| Formula | Symmetry | Theory | Remark | ΔH_mix relative to PbI2 (P-3m1) and SnI2 (P-3m1) [meV per atom] |
|---|---|---|---|---|
| SnPbI4 | P2/m | r2SCAN+rVV10 | doubtful: it includes the strain energy of another functional's geometry | 0.559 |